r²SCAN run on Th₂PdZn₁₆ intermetallic (R3m, no. 160) finished: mean atomic volume = 15.9 Å³ per atom